HSE06 hybrid DFT gives a C interstitial (C_i) in 4H-SiC (4H polytype, charge +1, spin 1/2, about C1 symmetry, nucleus: C with 4 Si at 1.84 to 1.90 Å, 2.79 Å from the atom with the most spin) an isotropic ¹³C hyperfine coupling constant of 23.8 MHz, a b(¹³C) (where A∥ = a + 2b) of 4.30 MHz, an integrated spin magnetization in the atom's Voronoi volume of 0.041 electrons, a PAW-sphere s spin population of the atom of 0.004 electrons and a p-orbital spin population in the atom's PAW sphere of 0.022 electrons.

r2SCAN on HSE06 geometries predicts that the nitrogen-vacancy (NV) center (V_C–N_C) in C (space group Fd-3m) (charge -1, spin 1, about C3v symmetry, nucleus: C with 4 C at 1.54 to 1.56 Å, 2.45 Å from the atom with the most spin, mean of 6 alike) (remark: in a test radical the isotropic part was over 25% off the all-electron value) has an isotropic ¹³C hyperfine coupling constant of 16.1 MHz and a b(¹³C) (where A∥ = a + 2b) of 2.01 MHz.